Calculations on a 2D sheet of monoclinic BiSb₃Se₂Te₄ (Pm) (layer count 2) with HSE06@PBE yield a theoretical lowest direct band-gap energy E_dir of 0.700 eV.
Calculations on tetragonal CdAs₂ (I4₁22) with SCAN yield a theoretical widest DOS gap near the Fermi level EF of 0.486 eV and a theoretical HOMO-LUMO energy gap ΔEHL of 0.486 eV. Experiment gives it a band gap of 1.0 eV (approximate value, crystalline).